Calculated properties

| Compound | Symmetry | Functional | Remark | ω$_{max}$(Γ) [cm^-1] |
|---|---|---|---|---|
| CdHgSSe | P3m1 | PBEsol | without LO-TO splitting | 281 |